First-principles data

formula, symmetry, functional, result
orthorhombic Sc4P3Se, Cmmm, DFT-r2SCAN, width of hyperbolic range 0.00 eV; mean interband ε2 from 800 to 2500 nm 2.9
orthorhombic MgZnMoO4, Imma, r2SCAN+U shifted to the HSE06 gap, calculated onset above band gap 0.38 eV; onset of direct absorption at 10 per μm 3.84 eV; direct absorption at 589 nm 3.3 per μm; efficiency of an ideal solar cell 0.5 μm thick by direct absorption 12.3 %
LaCuTe2, P2/m, r2SCAN+rVV10, distance to the next valence band 0.00 eV
triclinic C6H18HgMnN4Sb2Se5, P-1, r2SCAN+rVV10, energy above hull 70 meV/atom; cohesive energy 3.78 eV/atom; density 3.75 g/cm³; formation energy with spin-orbit coupling -0.244 eV/atom
cubic La3Pt6Zn2, Im-3m, DFT-r2SCAN, mean Bader basin volume (La) 23.9 Å³; mean Bader basin volume (Pt) 21.1 Å³; mean Bader basin volume (Zn) 13.9 Å³
hexagonal LaNi4Al6, P-6m2, DFT-r2SCAN, mean Bader basin volume (La) 21.0 Å³; mean Bader basin volume (Ni) 22.7 Å³; mean Bader basin volume (Al) 8.9 Å³
Ti4VNi3, P4/mmm, DFT-r2SCAN, mean Bader basin volume (Ti) 10.8 Å³; mean Bader basin volume (V) 17.1 Å³; mean Bader basin volume (Ni) 17.0 Å³
Hf2IrCu, P21/m, DFT-r2SCAN, field gradient Vzz (Cu) 4.10 ×10²¹ V/m²; field gradient's asymmetry (Cu) 0.53; quadrupole coupling size (Cu) 21.8 MHz; highest NQR line (Cu) 11.4 MHz
Ce3In, Pm-3m, DFT-r2SCAN, site moments (Ce) 1.34 μB; site moments (In) -0.14 μB
CaAu2Sn, P63/mmc, DFT-r2SCAN, "electrons per atom (filled shells, Au 5d) 9.7; band centre from the Fermi level (filled shells, Au 5d) -4.79 eV; electrons per atom (filled shells, Sn 5s) 1.7; band centre from the Fermi level (filled shells, Sn 5s) -7.44 eV; electrons per atom (filled shells, Sn 5p) 3.2; band centre from the Fermi level (filled shells, Sn 5p) -3.06 eV"
hexagonal Ag6Zn6In, P6/mmm, DFT-r2SCAN, absorption of a small sphere in water (400 to 700 nm) 11 μm²/μm³; absorption of a small sphere in water (700 to 1350 nm) 2.1 μm²/μm³
triclinic Ca10AlTi8TaSi10O50, P-1, DFT-HSE06, calculated band gap with spin-orbit coupling 4.54 eV